r2SCAN predicts that a rhombohedral AgSnBi(11-20) slab (space group R-3m) (6.7 Å slab) has a mean distance to the nearest neighbour of 2.816 Å, a distance between the film's outermost nuclei of 4.682 Å and a shortest distance between two atoms of 2.666 Å.

r2SCAN predicts that a 2D slab of orthorhombic MgTeMoO6 (space group P21212) (1 layer thick) has a calculated band gap of 3.5 eV.

r2SCAN gives a trigonal AlNbCN(11-20) slab (space group P3m1) (4.8 Å slab) a surface energy of 1.7 J/m².

PBEsol gives a Co-for-Mg substitution (Co_Mg) in magnesium aluminate spinel (space group Fd-3m) (1 out of 8) a substitution energy of 4.5 eV.

LDA gives SrTcO3 (space group C2/m) (remark: doubtful: it includes the strain energy of another functional's geometry) an energy of formation of -2.5 eV per atom.

HSE06+D3 gives monoclinic ordered W0.5Mo0.5SeTe (space group C2/m) a volume of 22 Å³ per atom.

MACE-MPA-0 (machine-learned potential) predicts that monoclinic ordered Bi2Sn0.5Si0.5O5 (space group Cm) has an energy of formation of -1.8 eV per atom.

r2SCAN predicts that a neutral O vacancy defect (Vac_O) (6-fold site) in tetragonal Sr2CrTaO6 (space group I4/m) (calculated in a cell of 30 atoms) (remark: not the ground state) has a net spin moment of the cell of 9 μB and a largest spin moment on one atom of 2.782 μB.

HSE06 predicts that a neutral Sr vacancy defect (Vac_Sr) in tetragonal SrRhGa6 (space group P4/mmm) (calculated in a cell of 32 atoms) has a density of states within about 0.4 eV of the Fermi level of 0.314 states/eV per atom.

PET-OMat-S (machine-learned potential) gives trigonal ordered LaPtSb0.5P0.5 (space group P3m1) a shear modulus (Hill average) of 30.46 GPa, a Young's modulus (Hill average) of 82.40 GPa, an elastic constant C11 of 159.8 GPa, an elastic constant C12 of 96.09 GPa, an elastic constant C13 of 69.44 GPa and an elastic constant C33 of 95.98 GPa.

r2SCAN predicts that monoclinic BiSb3Se6 (space group P21/m) has a calculated widest gap near the Fermi level of 0.582 eV and a calculated gap between filled and empty levels of 0.582 eV.

r2SCAN0 gives W substituting for Sn in rock-salt SnTe (space group Fm-3m) (1 in 16) (remark: doubtful: the moment doesn't fit the electron count, so bands are partly filled on this k-mesh) a calculated gap between filled and empty levels of 0.000 eV, a net spin moment of the cell of 3.75 μB and a largest spin moment on one atom of 2.512 μB.

BEEF-vdW predicts that the (101) facet of tetragonal cadmium sulphide (CdS) (space group P42/mnm) (10.7 Å slab) (remark: doubtful: it includes the strain energy of another functional's geometry) has a surface energy of 0.4 J/m².

HSE06 gives a (10-10) film of Y3PdAl3Si2 (about 12 Å thick (on the ordered crystal's own axes)) a work function of 2.9 eV.

r2SCAN predicts that Zn substituting for Au (site 2 of 2) in SrAuAs (space group P-6m2) (1 in 12) has a lattice constant a of 4.463 Å, a lattice constant c of 12.93 Å, a mean distance from the doped site to its 3 nearest neighbours of 2.515 Å and a change in volume per atom of -0.197 %.

r2SCAN predicts that a tetragonal Co4Pt5Ni(110) slab (space group P4/mmm) (7.5 Å slab) has a density of states within about 0.2 eV of the Fermi level of 0.949 states/eV per atom, a spin polarisation near the Fermi level of -55.30 % and a largest spin moment on one atom of 2.276 μB.

MACE-MPA-0 (machine-learned potential) gives cubic PdAuIn2 (space group Fm-3m) a lowest optical phonon at the zone centre (negative if imaginary) of 48.33 cm⁻¹.

PBEsol predicts that tetragonal La2YSn (space group P4/mmm) has an elastic constant C33 of 86.15 GPa, an elastic constant C44 of 43.30 GPa and a Poisson's ratio (Hill average) of 0.247.

revM11 predicts that neutral Cu in an interstitial position (Cu_i) in trigonal CsAgSnCl6 (space group P312) (calculated in a cell of 27 atoms) has a calculated gap between filled and empty levels of 6.094 eV, a net spin moment of the cell of 1 μB and a largest spin moment on one atom of 0.258 μB.

PET-OMAD-S (machine-learned potential) predicts that a tetragonal ordered Mg0.4Cd0.2Zn0.4Te(100) slab (space group I-4m2) (4.4 Å slab) has a surface energy of 0.3 J/m².

HSE06 predicts that a (001) slab of AuBiO2 (around 12 Å in thickness, indices relative to the ordered structure's axes, outermost Bi exchanged for Y) has a calculated smallest direct gap of 3.226 eV.

PBEsol gives monoclinic Bi3InS6 (space group P21/m) a calculated smallest direct gap of 0.761 eV.

r2SCAN gives a (11-20) slab of TaMo2C (around 8 Å in thickness, indices relative to the ordered structure's axes, outermost Mo exchanged for V) a net moment of 0.3 μB per atom.

BEEF-vdW gives a tetragonal Ti2VGe2(100) slab (space group P4/mbm) (6.5 Å slab) a work function of 4.2 eV.